{"formula": "AgBi2NiZn", "sg": "P1", "xc": "r²SCAN+rVV10", "E_form [eV atom⁻¹]": -0.04}
{"formula": "CdS4Sb4", "sg": "P-3m1", "xc": "r²SCAN+D4", "E_form [eV atom⁻¹]": -0.28}
{"formula": "OsPdS3", "sg": "Pna2_1", "xc": "r²SCAN+rVV10", "E_form [eV atom⁻¹]": -0.28}
{"formula": "Ca2CuMo", "sg": "Immm", "xc": "r²SCAN", "E_form [eV atom⁻¹]": 0.00}